Computed values

P63/mcm Ti5Si3(0001) on P-3m1 PtSe2(0001) was studied in r2SCAN+rVV10, where its work of separation equals 2.40 J/m², its shortest distance across equals 2.43 Å and its contact potential equals -2.03 eV.

Fm-3m MnS(100) on Aea2 Si2CN4(100) was studied in r2SCAN+rVV10, where its work of separation equals 0.726 J/m², its shortest distance across equals 2.02 Å and its interface dipole equals -1.27 eV.

Within r2SCAN+rVV10, P4/nmm LiOH(001) on F-43m LiZnN(100) is found to have a work of separation of 1.66 J/m², a shortest distance across of 1.02 Å and an interface dipole of -2.29 eV.

cadmium selenide (110) [F-43m]/molybdenum disulfide (0001) [P63/mmc], coincidence cell 2 was studied in r2SCAN+rVV10, where its work of separation equals 0.226 J/m², its shortest distance across equals 3.23 Å and its interface dipole equals 0.00777 eV.

niobium diarsenide (20-1) [C2/m]/ruthenium(10-10) [P63/mmc] was studied in r2SCAN+rVV10, where its work of separation equals 3.91 J/m², its shortest distance across equals 2.37 Å and its contact potential equals 0.259 eV.

Within r2SCAN+rVV10, zirconium silicate (100) [I41/amd]/NaHoS2(0001) [R-3m] is found to have a work of separation of 0.339 J/m², a shortest distance across of 2.33 Å and an interface dipole of 0.514 eV.

Within r2SCAN+rVV10, Fm-3m PbSe(100) on Fm-3m NaBr(100) is found to have a work of separation of 0.510 J/m², a shortest distance across of 3.04 Å and an interface dipole of 0.356 eV.

magnesium phosphide (100) [Ia-3]/tungsten diselenide (0001) [P63/mmc] was studied in r2SCAN+rVV10, where its work of separation equals 0.289 J/m², its shortest distance across equals 2.78 Å and its interface dipole equals -0.0957 eV.

ruthenium diphosphide (010) [Pnnm]/lanthanum aluminate (110) [Pm-3m] was studied in r2SCAN+rVV10, where its work of separation equals 1.54 J/m², its shortest distance across equals 2.24 Å and its interface dipole equals 0.569 eV.

Within r2SCAN+rVV10, indium(110) [I4/mmm]/osmium(0001) [P63/mmc] is found to have a work of separation of 2.92 J/m², a shortest distance across of 2.74 Å and a contact potential of -1.41 eV.

Within r2SCAN+rVV10, trititanium aluminide (10-10) [P63/mmc]/barium sulfide (100) [Fm-3m] (remark: this method failed a lab check: work of separation) is found to have a work of separation of 1.65 J/m².

zirconia(100) [P42/nmc]/magnesium fluoride (110) [P42/mnm] was studied in r2SCAN+rVV10, where its work of separation equals 0.934 J/m², its shortest distance across equals 2.04 Å and its interface dipole equals -1.14 eV.